Computed values

Within HSE06, Ag on Hf's site in monoclinic HfO2 [P21/c] (net spin 0 μB at charge +1 and 1 μB at charge 0) (remark: one charge is never the lowest (negative U); from an extrapolated curve; such values missed their lab check) is found to have a relaxation energy (charge +1, from the geometry of charge 0) of 4.25 eV.
Within ωB97M-V//ωB97X-D3(BJ), the gas-phase dissociative electron attachment e⁻ + SiH3(hfac) → SiH3 + hfac⁻ (hfac: hexafluoroacetylacetonato) (remark: not checked against measurements) is found to have a thermochemical threshold energy at 0 K of 0.18 eV.
Within PBE0-D3(BJ)//ωB97X-D3(BJ), the dissociation of GaOI into GaO and I in the gas phase (remark: not checked against measurements) is found to have a bond dissociation energy at 0 K of 2.53 eV.
As on N's site at the threading edge (a-type) dislocation in GaN [#186] (Burgers vector 1/3⟨11-20⟩, line along [0001], glide plane (1-100), core structure: 5/7 ring, one defect per 10.4 Å of line) was studied in r2SCAN, where its distance from As to its nearest atom (at the core, charge +2) equals 1.86 Å, its Löwdin charge of As (at the core, charge +2) equals 0.31 e, its distance of its best site from the core's centre (charge +2) equals 0.4 Å and its excess Voronoi volume of its best site in the clean core (charge +2) equals -3.5 %.